{"compound": "clean monoclinic HfO2(001) slab", "system": "surface Hf atom (bonded to 5 O, and to 2 Cl of the adsorbate; 0.7 Å below the adsorbate-free surface's top heavy atom) beside reacted TiCl4 (split into Cl3Ti (on Hf and O) and Cl (on Hf)), coverage 0.95 per nm²", "method": "PBEsol ΔSCF on r2SCAN+rVV10 geometries", "remark": "its lab check passed, but had no case like this; the surface is metastable, as it has a lower form; its calibration, in a metal, may not carry over; other products may be lower; less sure for a transition metal in a compound", "Hf 4f7/2 XPS peak position on a binding-energy scale zeroed at the adsorbate-free surface's vacuum level and calibrated with one measured line [eV]": 21.84}